DFT results

r2SCAN run on tetragonal NaMg₄(AsO₄)₃ (space group #122) finished: clamped-ion dielectric permittivity ε(∞) = 2.92, ε_ionic = 4.64, n = 1.71, birefringence Δn = 0.041, below-bandgap Fresnel reflectance = 0.068, optical polarizability = 20.7 Å³ per formula unit
HSE06 run on trigonal Mo₃Se₂S₄ (space group #156) finished: clamped-ion dielectric permittivity ε(∞) = 11.3, n = 3.36, birefringence Δn = 1.544, below-bandgap Fresnel reflectance = 0.293, optical polarizability = 32.4 Å³ per formula unit
HSE06 run on monoclinic AgAlP₂Se₆ (space group #5) finished: clamped-ion dielectric permittivity ε(∞) = 7.15, n = 2.67, birefringence Δn = 0.702, below-bandgap Fresnel reflectance = 0.208, optical polarizability = 37.8 Å³ per formula unit
r2SCAN run on CaV2O6 (space group C2/m) finished: clamped-ion dielectric permittivity ε(∞) = 3.74, ε_ionic = 7.52, n = 1.94, birefringence Δn = 0.249, below-bandgap Fresnel reflectance = 0.102, optical polarizability = 14.5 Å³ per formula unit
HSE06 run on orthorhombic BaLaAgSeS₂ (space group #63) finished: clamped-ion dielectric permittivity ε(∞) = 5.60, n = 2.37, birefringence Δn = 0.155, below-bandgap Fresnel reflectance = 0.165, optical polarizability = 23.6 Å³ per formula unit
HSE06 run on trigonal BaMnTeO₆ (space group #149) finished: clamped-ion dielectric permittivity ε(∞) = 3.81, n = 1.95, birefringence Δn = 0.290, below-bandgap Fresnel reflectance = 0.104, optical polarizability = 15.2 Å³ per formula unit
r²SCAN and r²SCAN+rVV10 run on tetragonal Ba₄As₂O (space group #107) finished: clamped-ion dielectric permittivity ε(∞) = 7.64, ε_ionic = 27.7, n = 2.76, birefringence Δn = 0.056, below-bandgap Fresnel reflectance = 0.220, optical polarizability = 37.4 Å³ per formula unit
r²SCAN+U and HSE06 run on monoclinic zinc manganese oxide Zn₂Mn₃O₈ (space group #12) finished: clamped-ion dielectric permittivity ε(∞) = 5.65, ε_ionic = 8.36, n = 2.38, birefringence Δn = 0.432, below-bandgap Fresnel reflectance = 0.166, optical polarizability = 19.3 Å³ per formula unit
HSE06 run on tetragonal gadolinium molybdenum oxide Gd₂MoO₆ (space group #121) finished: clamped-ion dielectric permittivity ε(∞) = 3.74, n = 1.93, birefringence Δn = 0.017, below-bandgap Fresnel reflectance = 0.101, optical polarizability = 15.1 Å³ per formula unit
r²SCAN+U and HSE06 run on MgZnNiTi3O9 (space group P3) finished: clamped-ion dielectric permittivity ε(∞) = 4.69, ε_ionic = 14.4, n = 2.17, birefringence Δn = 0.192, below-bandgap Fresnel reflectance = 0.136, optical polarizability = 20.2 Å³ per formula unit
r²SCAN+U and HSE06 run on FeHC5O4 (space group C2/m) finished: clamped-ion dielectric permittivity ε(∞) = 3.52, ε_ionic = 2.97, n = 1.88, birefringence Δn = 0.434, below-bandgap Fresnel reflectance = 0.093, optical polarizability = 12.4 Å³ per formula unit
r2SCAN run on BaErCuS3 (space group Cmcm) finished: clamped-ion dielectric permittivity ε(∞) = 6.06, ε_ionic = 8.16, n = 2.46, birefringence Δn = 0.153, below-bandgap Fresnel reflectance = 0.178, optical polarizability = 20.5 Å³ per formula unit
r²SCAN and HSE06 run on tetragonal copper manganese titanium sulfide Cu₂MnTiS₄ (space group #121) finished: clamped-ion dielectric permittivity ε(∞) = 7.84, ε_ionic = 2.91, n = 2.80, birefringence Δn = 0.137, below-bandgap Fresnel reflectance = 0.224, optical polarizability = 25.6 Å³ per formula unit
r²SCAN+U and HSE06 run on orthorhombic cesium vanadium fluoride Cs₂VF₆ (space group #71) finished: clamped-ion dielectric permittivity ε(∞) = 2.13, ε_ionic = 3.41, n = 1.46, birefringence Δn = 0.005, below-bandgap Fresnel reflectance = 0.035, optical polarizability = 11.9 Å³ per formula unit
HSE06 run on monoclinic LaBiO₂Se (space group #11) finished: clamped-ion dielectric permittivity ε(∞) = 6.17, n = 2.48, birefringence Δn = 0.071, below-bandgap Fresnel reflectance = 0.181, optical polarizability = 16.0 Å³ per formula unit
r²SCAN+U and HSE06 run on monoclinic lanthanum manganese vanadium oxide La₂MnVO₆ (space group #14) finished: clamped-ion dielectric permittivity ε(∞) = 5.38, ε_ionic = 27.6, n = 2.32, birefringence Δn = 0.074, below-bandgap Fresnel reflectance = 0.158, optical polarizability = 17.7 Å³ per formula unit
r²SCAN and r²SCAN+rVV10 run on monoclinic In(TeO₃)Br (space group #14) finished: clamped-ion dielectric permittivity ε(∞) = 4.37, ε_ionic = 8.93, n = 2.09, birefringence Δn = 0.227, below-bandgap Fresnel reflectance = 0.124, optical polarizability = 13.1 Å³ per formula unit
HSE06 run on spinel Tm₂MgSe₄ finished: clamped-ion dielectric permittivity ε(∞) = 5.49, n = 2.34, birefringence Δn = 0.000, below-bandgap Fresnel reflectance = 0.161, optical polarizability = 26.8 Å³ per formula unit
r2SCAN run on Nd3Si2O8Cl (space group C2/c) finished: clamped-ion dielectric permittivity ε(∞) = 3.53, ε_ionic = 8.78, n = 1.88, birefringence Δn = 0.038, below-bandgap Fresnel reflectance = 0.093, optical polarizability = 21.5 Å³ per formula unit
r²SCAN+rVV10 and PBEsol+U run on monoclinic BiMnSe₂I (space group #12) finished: clamped-ion dielectric permittivity ε(∞) = 10.9, ε_ionic = 20.4, n = 3.30, birefringence Δn = 0.459, below-bandgap Fresnel reflectance = 0.286, optical polarizability = 25.1 Å³ per formula unit
HSE06 run on monoclinic SrMn(PO₄)₂ (space group #12) finished: clamped-ion dielectric permittivity ε(∞) = 3.49, n = 1.87, birefringence Δn = 0.123, below-bandgap Fresnel reflectance = 0.092, optical polarizability = 15.9 Å³ per formula unit
PBEsol+U run on CrW2Se2S4 (space group R3m) finished: clamped-ion dielectric permittivity ε(∞) = 26.3, ε_ionic = 0.58, n = 5.13, birefringence Δn = 3.854, below-bandgap Fresnel reflectance = 0.454, optical polarizability = 37.3 Å³ per formula unit
HSE06 run on triclinic Ge₅Si₁₁ (space group #1) finished: clamped-ion dielectric permittivity ε(∞) = 12.0, n = 3.46, birefringence Δn = 0.004, below-bandgap Fresnel reflectance = 0.305, optical polarizability = 62.7 Å³ per formula unit
HSE06 run on Sr2FeAl3O8 (space group P21) finished: clamped-ion dielectric permittivity ε(∞) = 2.89, n = 1.70, birefringence Δn = 0.023, below-bandgap Fresnel reflectance = 0.067, optical polarizability = 18.2 Å³ per formula unit